With WC, we obtain for InZr3CN3 (#123) (remark: doubtful) a density of states within about 0.4 eV of the Fermi energy of 0.218 states/eV per atom.
With r2SCAN, we obtain for an Y atom occupying a Zr lattice site (YZr) in D023 Al3Zr (12.5% Y-doped) a density of states within about 0.4 eV of the Fermi energy of 0.242 states/eV per atom.